Computed values

| compound | symmetry | system | functional | remark | result |
|---|---|---|---|---|---|
| naquite (FeSi) | - | germanium incorporated on the iron sublattice, on 1 of 16 sublattice sites | LDA | - | M_tot per cell 2 Bohr magnetons; maximum site-projected spin moment 0.465 Bohr magnetons |
| FePt5Zn4 | P4/mmm | (110) surface, 6.0 Å film | HSE06 | - | electron work function 4.7 eV |
| Ba2HoO6Ta | Fm-3m, no. 225 | vanadium incorporated on the tantalum sublattice, on 1 of 4 sublattice sites | r²SCAN | - | M_tot per cell 16 Bohr magnetons; maximum site-projected spin moment 3.881 Bohr magnetons |
| BrCa2FeO3 | P4/nmm, no. 129 | - | rVV10 | not the ground state | mean density of states in a window of roughly ±0.4 eV centred on E_F 0.407 states/eV per atom; maximum site-projected spin moment 3.301 Bohr magnetons |
| Al5N3As2 | C2 | - | MS2 | doubtful: it includes the strain energy of another functional's geometry | formation enthalpy -0.9 eV/atom |
| AlTa6W5 | Immm, no. 71 | - | GGA-PBEsol | - | V/N 17 Å³ per atom |
| Tl4ZnHgSn2S8 | P2 | - | GLLB-SC | - | hole effective mass (harmonic mean over directions) 0.960 mₑ |
| AlAs3In4N2 | R3m, no. 160 | (11-20) facet, d_slab = 7.8 Å | r²SCAN | - | surface energy per unit area 0.4 J/m² |
| Sc2MnS4 | C2/m | Au substituting for Mn, 1 in 4 | GGA-PBEsol | - | calculated occupied-unoccupied gap 0.000 eV |
| TiAl2 | I41/amd | Pd substituting for Al (next to 8 Al and 4 Ti), 12.5% Pd | TM | - | mean density of states in a window of roughly ±0.4 eV centred on E_F 0.546 states/eV per atom |
| Al2Cu5V | Pmmm, no. 47 | - | GGA-PBEsol | - | mean density of states in a window of roughly ±0.4 eV centred on E_F 0.420 states/eV per atom; maximum site-projected spin moment 1.062 Bohr magnetons |
| C3NSc8 | R-3m, no. 166 | - | r²SCAN | - | a 6.607 Å; unit-cell parameter c 16.37 Å |